Calculations on an O vacancy with added N near the interface of amorphous Al2O3 on amorphous InGaZnO4 (5.1 Å into the amorphous Al2O3 from interface 2) with HSE06 (remark: one site in one model; includes a wider rearrangement of the stack; a lower structure may be missing; not checked against measurements) yield a binding energy (positive if bound) relative to a free N atom (charge +2 before and after) of 1.58 eV and a binding energy (positive if bound) relative to a free N atom (Fermi level at the CBM of amorphous InGaZnO4) of 2.45 eV.

Calculations on N-decorated O vacancy near the interface of amorphous HfO₂ on amorphous InGa₃Zn₂O₈ (0.7 Å deep in a-InGa₃Zn₂O₈, measured from interface 1) with HISS (remark: one site in one model; a nearby site is lower; a lower state of another sort isn't counted; a lower structure may be missing; includes a wider rearrangement of the stack; not checked against measurements) yield a binding energy (positive if bound) relative to a free N atom (charge +2 before and after) of 3.05 eV, a binding energy (positive if bound) relative to a free N atom (Fermi level at the VBM of amorphous InGa3Zn2O8) of 8.55 eV and a binding energy (positive if bound) relative to a free N atom (Fermi level at mid-gap of amorphous InGa3Zn2O8) of 4.74 eV.

With HISS, we obtain for an O vacancy with added N near the interface of amorphous SiO2 on amorphous InGaZnO4 (model 2) (0.5 Å into the amorphous InGaZnO4 from interface 2) (remark: one site in one model; the defect moves or rebonds away from this site; a lower structure may be missing; not checked against measurements) a binding energy (positive if bound) relative to a free N atom (Fermi level at the CBM of amorphous InGaZnO4) of 6.10 eV.